First-principles data

Formula	Space group	Case	Method	Nearest-neighbour Br–Al distance, charge state +2 [Å]	off-centre displacement of the Br atom at charge +2 [Å]	Nearest-neighbour Br–Al distance, charge state 0 [Å]	off-centre displacement of the Br atom at charge 0 [Å]
ordered In₀.₁₂₅Al₀.₈₇₅N	Cm, monoclinic	bromine substituting for nitrogen, ordered alloy, Wyckoff position 2a, coordinated by 4 Al at an average distance of 1.94 Å	DD-RSH-CAM	2.43	0.12	2.41	0.11